K₅Li₃BaMgNi₂As₄S₄ in P1̄ by hybrid DFT (HSE06) => calculated energy gap 1.6 eV
ZrSe₂ in I4₁/amd by hybrid DFT (HSE06) => calculated energy gap 0.5 eV; vs experiment: ZrSe2 (1T, P-3m1): band gap 1.1 eV
Ga₅As₃S₃ in Pna2₁ by hybrid DFT (HSE06) => calculated energy gap 2.3 eV
Sc₄O in P6₃/mmc by DFT-PBEsol => calculated energy gap 0.0 eV
CaBe2N2 in P4/mbm by hybrid DFT (HSE06) => calculated energy gap 1.9 eV
B₂SO₆ in C2 by hybrid DFT (HSE06) => calculated energy gap 8.5 eV
Sr₃ZrO₅ in P4/mbm by hybrid DFT (HSE06) => calculated energy gap 5.1 eV
CoSc₁₀AlTa₂Nb₁₀O₄₈ in P1 by hybrid DFT (HSE06) => calculated energy gap 3.3 eV
Bi₈PdO₈Br₁₂ in C2/m by r²SCAN+rVV10 => calculated energy gap 0.4 eV
ScB₁₃C in Ima2 by hybrid DFT (HSE06) => calculated energy gap 0.7 eV
GaAlSe₃ in Cmc2₁ by G0W0 with spin-orbit coupling => calculated energy gap 3.0 eV
ordered Rb₀.₂₅K₀.₇₅Cu₃Se₂ in Pm by hybrid DFT (HSE06) => calculated energy gap 1.0 eV
Rb2CaSnO4 in I-4 by hybrid DFT (HSE06) => calculated energy gap 4.4 eV
MgZnPN3 in Cc by hybrid DFT (HSE06) => calculated energy gap 4.6 eV
Ca3(PO4)2 in R-3 by DFT (r2SCAN) => calculated energy gap 6.3 eV
KBa₇Bi₃Se₃ in R3 by DFT (r2SCAN) => calculated energy gap 1.2 eV
Ac2TiO5 in Pnma by hybrid DFT (HSE06) => calculated energy gap 4.7 eV
SnTa4Nb4O21 in P2/c by hybrid DFT (HSE06) => calculated energy gap 2.8 eV
Sr10PbBi4HfO24 in P-1 by hybrid DFT (HSE06) => calculated energy gap 2.4 eV
TiNbAl2 in I4/mmm by DFT-PBEsol => calculated energy gap 0.0 eV
ZnBe₃Se₄ in Pmm2 by hybrid DFT (HSE06) => calculated energy gap 3.4 eV
LiZnAsS₄ in I4̄ by DFT (r2SCAN) => calculated energy gap 2.3 eV
IrOsSbTeSeS in P21 by hybrid DFT (HSE06) => calculated energy gap 1.0 eV
Zr₈O₁₅ in Pmm2 by DD-r²SCANH with spin-orbit coupling => calculated energy gap 1.6 eV